crystal; symmetry; case; functional; result; experimental value
Pt₂NiCo₃; C2/m; -; EAM (force field); frequency of the lowest Γ-point optical mode (negative values denote imaginary frequencies) 83.98 1/cm; -
niobium disulphide (NbS₂); R3̄m; -3% axial strain along [112̄0] at fixed cross-section; rev-vdW-DF2; computed energy gap 0.00 eV; unstrained NbS2 (2H, P63/mmc): band gap = 0 eV (a metal, no gap)